DFT results

According to r²SCAN, the (0001) surface plane of YMg$_{2}$Ni$_{9}$ in No. 166 (terminated by Mg over 3 Ni) has a work function of 3.30 eV.
According to r²SCAN, the (0001) surface of Zr5Al3 in P63/mcm (ending in Zr3Al3 over 2 Zr) has a work function of 4.07 eV. Measurements on Zr5Al3 (phase not stated) find a work function of 3 eV (1550 K, approximate).
According to r²SCAN, the (001) surface plane of Sc$_{2}$PtCuGa$_{4}$ in No. 38 (terminated by Sc over 2 Ga and Pt) has a work function of 3.60 eV.
According to r²SCAN, the (0001) surface plane of ZrFe$_{6}$P$_{4}$ in No. 187 (terminated by Fe$_{3}$P$_{3}$ over ZrFe$_{3}$P) has a work function of 4.85 eV.
At the r²SCAN level, the (11-20) surface of Y3Mg3Ir2Pd in P-62m (ending in half a plane of Mg over 2 Y) shows a work function of 2.88 eV.
According to r²SCAN, the (111) surface of In5S8 in F-43m (ending in half a plane of In over 3 S) has a work function of 5.40 eV.
According to r2SCAN+rVV10, the (100) surface of Cu2HgSnSe4 in Pmn21 (ending in HgSnSe2 over Cu2Se2) has a work function of 5.18 eV.
At the r²SCAN level, the (001) face of holmium palladium germanide HoPd2Ge2 in #139 (top layer Ge, then 2 Pd) shows a work function of 4.46 eV.
At the r2SCAN+rVV10 level, the (10-14) surface plane of In$_{3}$Te$_{4}$ in No. 166 (terminated by half a layer of In over Te) shows a work function of 4.65 eV.
According to r²SCAN, the (010) surface plane of Cu$_{6}$Zn$_{3}$Sn$_{3}$Se$_{4}$S$_{8}$ in No. 8 (terminated by Zn$_{3}$Sn$_{3}$Se$_{4}$S$_{2}$ over Cu$_{6}$S$_{6}$) has a work function of 5.40 eV.
According to r²SCAN, the (101) surface of Fe6GaSi in P4/mmm (ending in 2 Fe over 2 Fe and GaSi) has a work function of 3.90 eV.
At the r²SCAN level, the (100) surface of HfNiIrAl in F-43m (ending in half a plane of NiIr over HfAl) shows a work function of 4.29 eV.
At the r2SCAN+rVV10 level, the (011) surface plane of Ga$_{4}$BiAs$_{3}$ in No. 38 (terminated by half a layer of Ga over BiAs) shows a work function of 4.75 eV.
At the r²SCAN level, the (101) surface plane of Zr$_{2}$TiN in No. 71 (terminated by Zr over TiN) shows a work function of 2.72 eV.
According to r²SCAN, the (100) surface plane of TaFeAs in No. 62 (terminated by Fe over As) has a work function of 4.21 eV.
According to r²SCAN, the (001) surface plane of SrSc$_{4}$O$_{6}$ in No. 63 (terminated by SrO over O) has a work function of 2.84 eV.
According to r²SCAN, the (110) surface of Ta4CoP in P4/mcc (ending in Ta over Ta) has a work function of 4.21 eV.
At the r²SCAN level, the (101) surface plane of Fe$_{4}$Pt in No. 87 (terminated by Fe over Fe and Pt) shows a work function of 4.03 eV.
According to r²SCAN, the (100) surface plane of Sc$_{2}$MgGa$_{2}$ in No. 127 (terminated by half a layer of Mg over Ga) has a work function of 3.87 eV.
According to r²SCAN, the (001) surface plane of α-pentatantalum trisilicide (terminated by Si over 2 Ta) has a work function of 4.78 eV.
At the r²SCAN level, the (10-11) surface plane of ordered ZrSb$_{0.5}$P$_{0.5}$ in No. 194 (terminated by Sb over Zr and P) shows a work function of 4.28 eV.
According to r²SCAN, the (100) surface plane of SmRhSi$_{3}$ in No. 107 (terminated by SmRhSi$_{3}$ over SmRhSi$_{3}$) has a work function of 4.05 eV.
According to r²SCAN, the (10-1) surface plane of Sc$_{5}$Se$_{6}$ in No. 12 (terminated by Sc$_{5}$Se$_{6}$ over Sc$_{5}$Se$_{6}$) has a work function of 3.36 eV.
At the r²SCAN level, the (0001) surface plane of Li$_{4}$Ba in No. 194 (terminated by 3 Li over Li) shows a work function of 2.90 eV.
At the r²SCAN level, the (111) surface plane of Ti$_{3}$ZnC in No. 221 (terminated by C over Ti$_{3}$Zn) shows a work function of 5.48 eV.
At the r²SCAN level, the (01-12) surface of Sc5Ti3N8 in R-3m (ending in Sc2Ti2N4 over Sc3TiN4) shows a work function of 2.50 eV.
At the r²SCAN level, the (114) surface plane of Mn$_{3}$Co$_{4}$Si in No. 139 (terminated by Mn$_{3}$Co$_{4}$Si over Mn$_{3}$Co$_{4}$Si) shows a work function of 4.50 eV.
According to r²SCAN, the (0001) surface plane of La$_{2}$Pd$_{3}$AuSn$_{2}$ in No. 156 (terminated by half a layer of Au over La) has a work function of 3.14 eV.
At the r²SCAN level, the (111) surface plane of Sr$_{2}$Pd$_{2}$Al in No. 43 (terminated by half a layer of SrPd over Sr) shows a work function of 2.46 eV.
At the r²SCAN level, the (102) surface plane of VMn$_{2}$NiP$_{2}$ in No. 26 (terminated by P over V) shows a work function of 4.37 eV.
According to r²SCAN, the (001) surface plane of SrPdSn$_{3}$ in No. 107 (terminated by half a layer of Sr over Pd) has a work function of 2.35 eV.
At the r²SCAN level, the (10-11) surface plane of CaCu5-type lanthanum pentanickel in No. 191 (terminated by half a layer of Ni over Ni and Ni) shows a work function of 4.19 eV. As measured, LaNi5 (phase not stated) has a work function of 3.47 eV (1200 to 1450 K, thermionic, at maximum emission current, thermionic emission).